First-principles data

HSE06-D3(BJ)//r2SCAN+rVV10 run on (101) surface of α-cristobalite SiO2 with 4.9 fluorine atoms per square nanometer, etch step (*O)SiF3 + CF2(g) → SiF3-CF2-*O (CF2 inserting into the Si-O back bond; once the site has reacted with 2 HF), 1.63 nm² cell finished: calculated band gap of the thin slab before the reaction step, including surface states = 8.10 eV, position of the slab's highest filled level prior to reaction, with the vacuum level set to zero = -10.12 eV, E_LUMO − E_vac of the slab before reaction = -2.02 eV, calculated band gap of the thin slab at the transition state, including surface states = 6.26 eV, calculated thin-slab energy gap with the products still on the surface, taking surface states into account = 8.15 eV
HSE06-D3(BJ)//r2SCAN+rVV10 run on (111)-oriented Si with an otherwise H-saturated surface, reaction CH3* + H* → CH4(g) (recombinative desorption) at two neighbouring top atoms (Si-CH3 and Si-H), 1.15 nm² cell (remark: a state with two lone dangling bonds may have a lower, spin-polarized form; its k-points omit Γ, so the gap may be too wide) finished: calculated final-state band gap E_g of the thin slab (with surface states, without any gas-phase product) = 1.43 eV, highest occupied orbital energy E_HOMO of the reacted slab (vacuum level at zero, any gaseous product desorbed) = -5.21 eV, slab LUMO energy relative to vacuum after the reaction step (any gaseous product removed) = -3.77 eV